First-principles data

Q: What does HSE06 ΔSCF on r2SCAN+rVV10 geometries give for a surface Zn atom (bonded to 4 O; 1.3 Å below the adsorbate-free surface's top heavy atom; one of 2 alike) beside the adsorbed product of the step O-H* + Ti(OiPr)4 → O-Ti(OiPr)3* + iPrOH on hydroxyl-covered wurtzite-type ZnO(0001) bearing 5.6 bridge-bonded OH groups per square nanometer (coverage = 0.92/nm2) (remark: its lab check passed, but had no case like this; the slab has an unscreened polarization field; the slab's own field lowers the top's lines by roughly 0.2 eV against the substrate's; the product may have lower forms)?
A: The E_B(Zn 2p3/2) − E_B(substrate Zn 2p3/2) is 0.66 eV.